Calculated properties

1. bare hexagonal La2O3(0001), O atom (in C5H7O2; bonded to C, and to 2 La of the surface) of reacted acetylacetone (enol) (split into C5H7O2 (on La) and H (on O)), coverage 0.83 per nm²: r2SCAN ΔSCF on r2SCAN+rVV10 geometries (remark: its lab check passed, but had no case like this; the substrate's O line converged slowly; other products may be lower; a little less sure, as it converged slowly) binding energy offset of the oxygen 1s photoemission peak from the substrate's own peak 3.00 eV, O 1s XPS shift due to final-state effects, measured from the substrate's own peak 1.00 eV